| Crystal | Case | Method | Remark | Energy relative to AbBcA BcAaB stacking [meV per unit cell] | Perpendicular distance between facing atomic planes of neighbouring layers [Å] |
|---|---|---|---|---|---|
| bilayer of α-In2Se3-type In2S3 (fourfold side up) on α-In2Se3-type In2S3 (fourfold side down) midway between AbBcA BcAaB and AbBcA CaBbC stacking | site order: bottom to top, uppercase = anion | optB86b-vdW | not checked against measurements; sensitive to the choice of valence shells | 25.99 | 3.042 |